Calculated properties

* SbH2⁻ + H dissociation channel of electron attachment to an isolated SbH3 molecule: B2GP-PLYP-D3(BJ)//ωB97X-D3(BJ) (remark: not checked against measurements) thermochemical threshold at 0 K 1.46 eV
* the gas-phase dissociative ionization e⁻ + SbCl3(PH3) → SbCl2(PH3) + Cl⁺ + 2 e⁻: ωB97M-V//ωB97X-D3(BJ) (remark: not checked against measurements) thermochemical threshold at 0 K 16.35 eV
* gas-phase ion-pair formation e⁻ + ZrEtCl2 → ZrEtCl⁺ + Cl⁻ + e⁻: CCSD(T)//ωB97X-D3(BJ) (remark: not checked against measurements) thermochemical threshold at 0 K 8.21 eV
* gas-phase dissociative electron attachment e⁻ + BF3(NCMe) → BF2(NCMe)⁻ + F, NCMe: acetonitrile: PBE0-D3(BJ)//ωB97X-D3(BJ) (remark: not checked against measurements) thermochemical threshold at 0 K 4.63 eV
* gas-phase dissociative ionization e⁻ + AcOMe → CH3C(O)OCH2 + H⁺ + 2 e⁻, parent molecule: methyl acetate: PBE0-D3(BJ)//ωB97X-D3(BJ) (remark: a structure keeps a stray imaginary mode) thermochemical threshold at 0 K 17.65 eV
* the gas-phase dissociative ionization e⁻ + IrClBr2 → IrClBr + Br⁺ + 2 e⁻: ωB97M-V//ωB97X-D3(BJ) (remark: not checked against measurements) thermochemical threshold at 0 K 13.52 eV
* the gas-phase ion-pair formation e⁻ + Ru(allyl)I(CO)3 → Ru(allyl)I(CO)2⁻ + CO⁺ + e⁻: r2SCAN-D4//ωB97X-D3(BJ) (remark: not checked against measurements) thermochemical threshold at 0 K 13.22 eV
* gas-phase dissociative ionization e⁻ + SiH2MeCl → SiH2Me + Cl⁺ + 2 e⁻: r2SCAN-D4//ωB97X-D3(BJ) (remark: not checked against measurements) thermochemical threshold at 0 K 17.72 eV
* CoF(OH)⁻ + F dissociation channel of electron attachment to an isolated CoF2(OH) molecule: PBE0-D3(BJ)//ωB97X-D3(BJ) (remark: not checked against measurements) thermochemical threshold at 0 K 1.63 eV
* gas-phase dissociative electron attachment e⁻ + HfCpMe → HfMe⁻ + Cp: ωB97M-V//ωB97X-D3(BJ) (remark: not checked against measurements; spin-contaminated) thermochemical threshold at 0 K 4.39 eV
* dissociative electron attachment to gas-phase AlH2 yielding H⁻ and AlH: CCSD(T)//ωB97X-D3(BJ) (remark: not checked against measurements) thermochemical threshold at 0 K 1.31 eV
* gas-phase ion-pair formation e⁻ + HfCl3(Me-amd) → HfCl2(Me-amd)⁺ + Cl⁻ + e⁻, Me-amd: N,N'-dimethylacetamidinato: ωB97M-V//ωB97X-D3(BJ) (remark: not checked against measurements) thermochemical threshold at 0 K 7.07 eV
* electron-induced loss of a singly charged bromine cation from gas-phase BClBr2 leaving neutral BClBr and 2 free electrons: CCSD(T)//ωB97X-D3(BJ) (remark: not checked against measurements) thermochemical threshold at 0 K 15.88 eV
* reaction Sr(OH)2(g) + e⁻ → Sr(OH)⁺(g) + OH(g) + 2e⁻: CCSD(T)//ωB97X-D3(BJ) (remark: not checked against measurements) thermochemical threshold at 0 K 9.58 eV
* dissociative electron attachment to gas-phase WF4Cl yielding F⁻ and WF3Cl: B2GP-PLYP-D3(BJ)//ωB97X-D3(BJ) (remark: not checked against measurements; a ground state's spin is unsure) thermochemical threshold at 0 K 1.49 eV
* gas-phase electron-impact dissociative ionization Al(SiH3)3 + e⁻ → SiH3⁺ + Al(SiH3)2 + 2e⁻: ωB97M-V//ωB97X-D3(BJ) (remark: not checked against measurements) thermochemical threshold at 0 K 10.87 eV